bismuth(III) telluride, sheet, strained +2% along both in-plane axes by PBE+D3(BJ) -> lowest zone-centre optic mode frequency (negative when imaginary) 40.04 cm^-1
Hg2Mg2SeTe3 [Fmm2] by PET-OMAD-S (machine-learned potential) -> lowest zone-centre optic mode frequency (negative when imaginary) 14.79 cm^-1
Cd3MgS3Se [Pm] by PET-MAD-S 1.6 (machine-learned potential) -> lowest zone-centre optic mode frequency (negative when imaginary) 39.42 cm^-1
IrRu [P4/mmm], under +0.75% shear between [001] and [110] by revPBE -> lowest zone-centre optic mode frequency (negative when imaginary) 135.6 cm^-1
InScO3 [R3c], +1% biaxial strain in (10-10), no Poisson relaxation by MACE-MPA-0 (machine-learned potential) -> lowest zone-centre optic mode frequency (negative when imaginary) 129.4 cm^-1
MoSeTe [P-3m1] by PBE+D3(BJ) -> lowest zone-centre optic mode frequency (negative when imaginary) 31.19 cm^-1
ordered Mg0.5Cd0.5Te [P-4m2] by DFT (PBEsol) -> lowest zone-centre optic mode frequency (negative when imaginary) 42.58 cm^-1
Mg5S4Se [R3m] by PET-OMAD-S (machine-learned potential) -> lowest zone-centre optic mode frequency (negative when imaginary) 38.13 cm^-1
Sc3BSn [Pm-3m] by r2SCAN meta-GGA -> lowest zone-centre optic mode frequency (negative when imaginary) 125.4 cm^-1
ordered Zr0.5Ti0.5Si [Pmm2] by DFT-LDA -> lowest zone-centre optic mode frequency (negative when imaginary) 44.01 cm^-1
Mo2W2S5Se3 [P3m1], +3.6% biaxial strain in (0001), no Poisson relaxation by PET-MAD-S 1.6+D3(BJ) (machine-learned potential) -> lowest zone-centre optic mode frequency (negative when imaginary) 11.29 cm^-1
HfSiS [P4/nmm] by MACE-MPA-0 (machine-learned potential) -> lowest zone-centre optic mode frequency (negative when imaginary) 95.58 cm^-1
V2BiTaO10 [P4] by SevenNet-l3i5 (machine-learned potential) -> lowest zone-centre optic mode frequency (negative when imaginary) 37.16 cm^-1
ZrAg2 [I4/mmm] by DFT (PBE) -> lowest zone-centre optic mode frequency (negative when imaginary) 130.9 cm^-1
ordered HfSe0.5Te1.5 [Pm] by PET-MAD-S 1.6 (machine-learned potential) -> lowest zone-centre optic mode frequency (negative when imaginary) 57.47 cm^-1
NiPdCs4As4 [C2/m] by PET-OMat-S (machine-learned potential) -> lowest zone-centre optic mode frequency (negative when imaginary) 35.46 cm^-1
Li4H3O3Br [P21/m] by DFT (PBE) -> lowest zone-centre optic mode frequency (negative when imaginary) 59.49 cm^-1, ⟨ε∞⟩ 2.414, polarization-averaged long-wavelength refractive index 1.554
RuMgO3 [R-3] by SevenNet-l3i5 (machine-learned potential) -> lowest zone-centre optic mode frequency (negative when imaginary) 155.9 cm^-1
ferrous sulfide, sheet by DFT (PBEsol) -> lowest zone-centre optic mode frequency (negative when imaginary) 254.6 cm^-1
AlGa2InSb4 [Cm] by DFT (PBE) -> lowest zone-centre optic mode frequency (negative when imaginary) 33.68 cm^-1
silver(I,III) oxide [P42/mmc], (001)-plane biaxial strain: +1.5% by PET-OMat-S (machine-learned potential) -> lowest zone-centre optic mode frequency (negative when imaginary) 107.1 cm^-1
alpha-silver aluminum oxide, -1.2% strain applied along the [0001] axis by DFT (PBEsol) -> lowest zone-centre optic mode frequency (negative when imaginary) 99.10 cm^-1
NbTaK2O6 [P4/mmm], +1.5% strain applied along the [100] axis by DFT-LDA -> lowest zone-centre optic mode frequency (negative when imaginary) -217.1 cm^-1
Pd3Ni3GeSi2 [Pm] by PET-OMat-S (machine-learned potential) -> lowest zone-centre optic mode frequency (negative when imaginary) 88.69 cm^-1